I4/mmm NbPd3(001) on Cmcm AgCuS(010) by r2SCAN+rVV10 with HSE06 band edges (remark: this method failed a lab check: a barrier's change between two metals on one substrate) -> electron barrier 0.05 eV, hole barrier 1.08 eV
A15 W(110)/ScAlO3(100) interface by r2SCAN+rVV10 with HSE06 band edges (remark: this method failed a lab check: a barrier's change between two metals on one substrate) -> electron barrier 2.12 eV, hole barrier 4.42 eV
a-Hf0.8Ti0.2O2–GaN interface by r2SCAN with hybrid band edges (remark: a learned potential made the glass; this method failed a lab check: barrier for electrons) -> electron barrier 1.257 eV
YPt3(100)/NdOCl(001) interface by r2SCAN+rVV10 with HSE06 band edges (remark: this method failed a lab check: a barrier's change between two metals on one substrate; 4f levels left out) -> electron barrier 2.06 eV, hole barrier 3.87 eV
WNi4 on Cd2SeTe(001) by r2SCAN with HSE06 band edges (remark: this method failed its lab check) -> electron barrier 0.31 eV, hole barrier 0.78 eV
MgAg on top of GaN(000-1) by r2SCAN with HSE06 band edges (remark: this method failed its lab check) -> electron barrier 0.06 eV, hole barrier 3.09 eV
Y2Au on top of GaAs(110) by r2SCAN with HSE06 band edges (remark: this method failed its lab check) -> electron barrier 0.44 eV, hole barrier 0.79 eV
Au(100)/BP(100) interface by r2SCAN+rVV10 with HSE06 band edges (remark: this method failed a lab check: a barrier's change between two metals on one substrate) -> electron barrier 1.16 eV, hole barrier 0.79 eV [experimental value: Au on BP: Schottky barrier for holes 0.87 eV (300 K, p-type, atomically clean surface, photoresponse)]